| compound | symmetry | system | theory | result |
|---|---|---|---|---|
| rhombohedral PbBi2SnO6 (lead bismuth tin oxide) | R32, no. 155 | 6 GPa | HSE06 | calculated energy gap 1.65 eV |
| tetragonal KLaZr2O6 (potassium lanthanum zirconium oxide) | I-42m, no. 121 | +1.6% biaxial strain parallel to (001) | revTPSS | reciprocal of the direction-averaged inverse hole effective mass 1.338 m_e |